Calculated properties

InP, slab cut parallel to the (110) plane, ≈8-Å-thick layer / AM05 / work function 4.6 eV
CoPt [P2/m], (001) surface, 12.9 Å film / PBEsol / work function 5.4 eV
anti-CdI2-type Ta$_{2}$C(11$\bar{2}$0) surface, thickness t = 7.7 Å / LDA / work function 3.9 eV
LiCoAs(001) surface [P4/nmm, tetragonal], thickness t = 18.2 Å / PBEsol / work function 3.0 eV
PbSiGe$_{2}$(11$\bar{2}$0) surface [R3m, rhombohedral], thickness t = 6.3 Å / PBEsol+D3(BJ) / work function 4.7 eV
CoFe(100) surface [Cmmm, orthorhombic], thickness t = 6.9 Å / PBEsol / work function 4.2 eV
NbSSe, Ta at the Nb position in a sheet, in-plane strain ε$_{xx}$ = ε$_{yy}$ = +1%, 25% Ta / r2SCAN (remark: doubtful) / work function 5.8 eV
TaNbAsP(010) surface [Pc, monoclinic], thickness t = 4.8 Å / PBE / work function 4.6 eV
FeB(001) surface [Cmcm, orthorhombic], thickness t = 8.9 Å / PBEsol / work function 5.1 eV; vs observed: FeB (Pnma): work function = 3.6 eV
MnZnSe$_{2}$(10$\bar{1}$0) surface [P$\bar{3}$m1, trigonal], thickness t = 9.8 Å / PBEsol / work function 5.0 eV
TiCoCuAl [P4mm], (110) surface, 7.9 Å film / PBEsol / work function 4.3 eV
Si$_{3}$CGe$_{2}$(100) surface [I$\bar{4}$m2, tetragonal], thickness t = 7.2 Å / PBEsol / work function 4.7 eV